DFT results

At the r²SCAN (Freysoldt) level, polar-phase HfO2 containing an isolated tin atom at chemical potential Δμ(O) = −2 eV shows a thermodynamic trap depth for the first electron of 0.781 eV, a vertical trap depth of the first electron of 2.03 eV, an effective Hubbard U of the defect of -0.317 eV and an E_binding of 0.000 eV.